{"formula": "monoclinic ZrO2", "sg": "P21/c", "case": "interstitial He", "xc": "DFT-r2SCAN", "net spin moment change of the simulation cell after inserting one helium atom [μB]": 0.00}